Calculated properties

formula, system, method, remark, result
a-In-Zn-O (In:Zn = 1:3) containing an H_i defect, independent structural model 4 with 153 atoms, HSE06 + transition-state theory with r2SCAN prefactors, "a learned potential made the glass; the activation energy is too high, to judge by measurements; the highest saddle's energy is only estimated", "activation energy for defect diffusion (charge +1, 100–400 °C) 1.01 eV; log10 of the diffusion pre-exponential factor D_0 in cm²/s, charge state +1, 100 to 400 °C -1.1"
V_O defect in amorphous InGaZnO4 generated with a cooling rate of 3 K/ps, independent structural model 1 with 168 atoms, HSE06 + transition-state theory with r2SCAN prefactors, a learned potential made the glass; not checked against measurements; the highest saddle's energy is only estimated, "activation energy for defect diffusion (charge +2, 100–400 °C) 1.59 eV; log10 of the diffusion pre-exponential factor D_0 in cm²/s, charge state +2, 100 to 400 °C -0.3"
a-Ga-Zn-O (Ga:Zn = 1:1) containing an H_i defect, independent structural model 3 with 162 atoms, DD-PBE0 + transition-state theory with r2SCAN prefactors, "a learned potential made the glass; the activation energy is too high, to judge by measurements; the highest saddle's energy is only estimated", "activation energy for defect diffusion (charge +1, 100–400 °C) 1.37 eV; log10 of the diffusion pre-exponential factor D_0 in cm²/s, charge state +1, 100 to 400 °C -0.3"
an O vacancy in amorphous In-Zn oxide (In:Zn = 1:2), 156-atom sample no. 3, r2SCAN + transition-state theory, a learned potential made the glass; not checked against measurements, "activation energy for defect diffusion (charge +2, 100–400 °C) 1.32 eV; log10 of the diffusion pre-exponential factor D_0 in cm²/s, charge state +2, 100 to 400 °C -1.7"
O vacancy in amorphous In–Ga–Zn–O with a cation ratio In:Ga:Zn of 1:1:4, independent structural model 6 with 156 atoms, HISS + transition-state theory with r2SCAN prefactors, a learned potential made the glass; not checked against measurements; corrected for the glass's own relaxation, "activation energy for defect diffusion (charge +2, 100–400 °C) 1.94 eV; log10 of the diffusion pre-exponential factor D_0 in cm²/s, charge state +2, 100 to 400 °C -2.0"
"V_O defect in amorphous In-Ga oxide, In/Ga = 1/5", independent structural model 5 with 180 atoms, HSE06 (relaxed in HSE06) + transition-state theory with r2SCAN prefactors, a learned potential made the glass; not checked against measurements, "activation energy for defect diffusion (charge +2, 100–400 °C) 1.48 eV; log10 of the diffusion pre-exponential factor D_0 in cm²/s, charge state +2, 100 to 400 °C -1.3"
H interstitial in amorphous In2O3, independent structural model 4 with 180 atoms, HSE06 (relaxed in HSE06) + transition-state theory with r2SCAN prefactors, "a learned potential made the glass; the activation energy is too high, to judge by measurements", "activation energy for defect diffusion (charge +1, 100–400 °C) 1.26 eV; log10 of the diffusion pre-exponential factor D_0 in cm²/s, charge state +1, 100 to 400 °C -1.1"
"V_O defect in amorphous Ga-Zn oxide, Ga/Zn = 5/1", mean over samples, DD-PBE0 + transition-state theory with r2SCAN prefactors, a learned potential made the glass; not checked against measurements, "activation energy for defect diffusion (charge +2, 100–400 °C) 1.65 eV"
interstitial H in amorphous In-Ga oxide (In:Ga = 1:1), 180-atom sample no. 5, DD-PBE0 + transition-state theory with r2SCAN prefactors, "a learned potential made the glass; the activation energy is too high, to judge by measurements", "activation energy for defect diffusion (charge +1, 100–400 °C) 1.40 eV; log10 of the diffusion pre-exponential factor D_0 in cm²/s, charge state +1, 100 to 400 °C -0.4"
interstitial H in amorphous In-Ga oxide (In:Ga = 2:1), 180-atom sample no. 1, HSE06 + transition-state theory with r2SCAN prefactors, "a learned potential made the glass; the activation energy is too high, to judge by measurements", "activation energy for defect diffusion (charge +1, 100–400 °C) 1.23 eV; log10 of the diffusion pre-exponential factor D_0 in cm²/s, charge state +1, 100 to 400 °C -1.6"
interstitial H in amorphous Ga2O3, 180-atom sample no. 4, HSE06 + transition-state theory with r2SCAN prefactors, "a learned potential made the glass; the activation energy is too high, to judge by measurements", "activation energy for defect diffusion (charge +1, 100–400 °C) 1.10 eV; log10 of the diffusion pre-exponential factor D_0 in cm²/s, charge state +1, 100 to 400 °C -2.3"
a-In-Zn-O (In:Zn = 1:1) containing an H_i defect, independent structural model 6 with 162 atoms, HSE06 (relaxed in HSE06) + transition-state theory with r2SCAN prefactors, "a learned potential made the glass; the activation energy is too high, to judge by measurements; the highest saddle's energy is only estimated", "activation energy for defect diffusion (charge +1, 100–400 °C) 1.02 eV; log10 of the diffusion pre-exponential factor D_0 in cm²/s, charge state +1, 100 to 400 °C -2.2"
an O vacancy in amorphous In-Ga oxide (In:Ga = 3:1), 180-atom sample no. 3, r2SCAN + transition-state theory, a learned potential made the glass; not checked against measurements, "activation energy for defect diffusion (charge +2, 100–400 °C) 1.31 eV; log10 of the diffusion pre-exponential factor D_0 in cm²/s, charge state +2, 100 to 400 °C -1.0"
interstitial hydrogen in amorphous indium gallium zinc oxide (In:Ga:Zn = 1:4:1), independent structural model 3 with 174 atoms, HISS + transition-state theory with r2SCAN prefactors, "a learned potential made the glass; the activation energy is too high, to judge by measurements", "activation energy for defect diffusion (charge +1, 100–400 °C) 1.38 eV; log10 of the diffusion pre-exponential factor D_0 in cm²/s, charge state +1, 100 to 400 °C -1.5"
O vacancy in amorphous In–Ga–Zn–O with a cation ratio In:Ga:Zn of 2:1:2, independent structural model 3 with 161 atoms, HSE06 + transition-state theory with r2SCAN prefactors, a learned potential made the glass; not checked against measurements, "activation energy for defect diffusion (charge +2, 100–400 °C) 1.34 eV; log10 of the diffusion pre-exponential factor D_0 in cm²/s, charge state +2, 100 to 400 °C -1.9"
interstitial hydrogen in amorphous indium gallium zinc oxide (In:Ga:Zn = 3:1:2), independent structural model 6 with 168 atoms, DD-PBE0 + transition-state theory with r2SCAN prefactors, "a learned potential made the glass; the activation energy is too high, to judge by measurements; the highest saddle's energy is only estimated; corrected for the glass's own relaxation", "activation energy for defect diffusion (charge +1, 100–400 °C) 1.05 eV; log10 of the diffusion pre-exponential factor D_0 in cm²/s, charge state +1, 100 to 400 °C -2.2"